Calculations on B on Al's site next to Hf on Al's site in wurtzite AlN [P63mc] (charge 0, spin 1/2, about C1 symmetry, nucleus: Al with 4 N at 1.89 to 1.90 Å, 5.33 Å from the atom with the most spin) with PBEsol on HSE06 geometries (remark: the isotropic part lacks core polarization) yield an isotropic ²⁷Al hyperfine coupling a of 48.9 MHz and an axial ²⁷Al hyperfine coupling b (A∥ = a + 2b) of 1.59 MHz. Calculations on Na on Al's site in alpha-Al2O3 [R-3c] (charge +1, spin 3/2, about C3 symmetry, nucleus: Al with 6 O at 1.81 to 2.03 Å, 1.88 Å from the atom with the most spin, mean of 3 alike) with r2SCAN on HSE06 geometries (remark: the ground state is unsure; the isotropic part lacks core polarization) yield an isotropic ²⁷Al hyperfine coupling a of -7.54 MHz and an axial ²⁷Al hyperfine coupling b (A∥ = a + 2b) of 0.27 MHz.